crystal, system, functional, remark, "Hf 4f7/2 binding energy (referenced to the vacuum level of the adsorbate-free surface, calibrated to one measured line) [eV]"
"hydroxyl-covered m-HfO2(-111) with terminal OH at 2.3/nm², bridging OH at 2.3/nm² and H2O at 2.3/nm²", "surface Hf atom (bonded to 6 O, and to S of the adsorbate; 1.9 Å below the adsorbate-free surface's top heavy atom) beside reacted H2S (split into SH (on Hf) and H (on O)), areal coverage of 0.76 per square nanometer", r2SCAN ΔSCF on r2SCAN+rVV10 geometries, "its lab check passed, but had no case like this; its calibration, in a metal, may not carry over; other products may be lower; less sure for a transition metal in a compound", 21.00